Simulation summary

MS2 predicts that rhombohedral NbCr4C5 (R-3m) has a density of states within about 0.2 eV of the Fermi energy of 0.392 states/eV per atom, a degree of spin polarisation around E_F of 33.98 % and a maximum atom-resolved spin moment of 2.003 Bohr magnetons.